DFT results

Crystal, Symmetry, Method, G [GPa], E [GPa], Poisson's ratio ν, Volumetric mass density [g/cm^3], Incompressibility K [GPa], Universal elastic anisotropy index
YbCo2Si2, I4/mmm, r²SCAN, 103, 249, 0.21, 8.08, 141, 0.12
TiNi5Zn4, "P4/mmm, No. 123", r²SCAN, 60.0, 161, 0.34, 8.42, 169, 3.7
BaPdSi, "P2_13, No. 198", r²SCAN, 26.5, 70.4, 0.33, 6.00, 67.7, 0.12
Zr3RhO, "Cmcm, No. 63", r²SCAN, 75.7, 197, 0.30, 7.76, 167, 0.17